compound & space group & theory & mixing energy relative to Ga₃AlP₄ and Ga₃InP₄ in the R3m structure [meV per atom] \\
\hline
ordered Ga₀.₇₅Al₀.₁₂₅In₀.₁₂₅P & Pm & PET-OMAD-S (machine-learned potential) & -1.055 \\